Simulation summary

When CuAgLa2O2Se2 (P-4m2) is calculated with r²SCAN, the nearest neighbours (La–O) is 2.38 Å, the nearest neighbours (Ag–Se) is 2.65 Å and the nearest neighbours (Cu–Se) is 2.65 Å.

We ran r²SCAN on Ga2Zn5Mn4 (P2/m) and found that its nearest neighbours (Ga–Ga) is 2.51 Å, its nearest neighbours (Zn–Ga) is 2.55 Å, its nearest neighbours (Zn–Zn) is 2.56 Å, its nearest neighbours (Mn–Ga) is 2.63 Å and its nearest neighbours (Mn–Zn) is 2.67 Å.